DFT results

We ran TASK on interstitial H near the interface of amorphous SiO2 on amorphous InGaZnO4 (model 2) (on the a-InGaZnO4 side, 0.1 Å from interface 1, bonds: 1 O at charge +1, 1 In and 1 Zn at charge -1) (remark: one site in one model; shallow levels aren't counted) and found that its q(E_F = E_VBM), a-InGaZnO4 is 1 e and its stable charge state at the CBM of amorphous InGaZnO4 is -1 e. When O-deficient site (V_O) with added N close to the a-Al2O3/a-InGaZnO4 interface (0.6 Å into the a-Al2O3 from interface 1) is calculated with DFT-r2SCAN (remark: one site in one model; shallow levels aren't counted; includes a wider rearrangement of the stack), the q(E_F = E_VBM), a-InGaZnO4 is 3 e and the stable charge state at the CBM of amorphous InGaZnO4 is -1 e.